InGaZnO4 (amorphous), O atom (neighbours Ga at 1.95 Å (which has 4 O), In at 2.15 Å (5 O), In at 2.20 Å (5 O), In at 2.31 Å (5 O)), defect-free, quenched sample 1, 1 eV broadening, energy scale calibrated to ZnO's measured peak
functional: r2SCAN with half a core hole
remark: such values missed their lab check; a learned potential made the glass
O K-edge onset energy (σ = 0.25 Mb): 532.03 eV
center of gravity of the O K-edge absorption from 528 to 548 eV: 538.70 eV
1st peak energy in O K-XANES (of 5 peaks): 533.6 eV
position of the 2nd of 5 oxygen K-edge absorption peaks: 534.8 eV
hν at O K-edge XAS peak 3 of 5: 536.2 eV
O K-edge XAS peak position (4th of 5 peaks): 541.4 eV